SnB2TiSe6 (space group R-3) by SOGGA → K0 49 GPa
GaGeSb (space group P-3m1) by r²SCAN+SOC → mean atomic volume 27.0 Å3/atom
Hf-Ta-In compound HfTaIn4 (space group P4/mmm), biaxial ε∥ = +1%, (001) plane by DFT (PBEsol) → D(E) averaged from about 0.2 eV below to about 0.2 eV above EF 0.483 states/eV per atom, E(ε) − E(0) 2.434 meV/atom, half-trace of the in-plane stress tensor (compression negative) 1.758 GPa
TaNSe (space group R-3m), on the lattice of TaNS by HSE06+D3(BJ) → theoretical electronic band gap 0.54 eV
InAlGa2Sb3As (space group Pm) by DFT (PBEsol) (remark: without LO-TO splitting) → highest phonon wavenumber at q = 0 (without LO–TO splitting) 312 1/cm
CuZnHgBSe4 (space group I-4) by MACE-MPA-0 (machine-learned potential) → mean atomic volume 21.9 Å3/atom
yttrium indium gallium selenide (Y4In3GaSe2) (space group Pm) by DFT-LDA → theoretical electronic band gap 0.00 eV
barium phosphide (BaP) (space group P-6m2) by revPBE0 → theoretical minimum direct energy gap 1.988 eV
L12 CrPt3 by AM05 (remark: doubtful) → mean Fermi speed 2.990 10⁵ m/s
HgMg3Se3Te (space group P3m1), biaxial ε∥ = +1.2%, (11-20) plane by HSE06 hybrid DFT (remark: without LO-TO splitting) → highest phonon wavenumber at q = 0 (without LO–TO splitting) 291 1/cm
Na2TlPO4 (space group I-42m) by HSE06 hybrid DFT → E_f -2.00 eV atom⁻¹
Fe-Ni compound Fe3Ni2 (space group C2/m) by DFT (PBEsol) (remark: without LO-TO splitting) → highest phonon wavenumber at q = 0 (without LO–TO splitting) 303 1/cm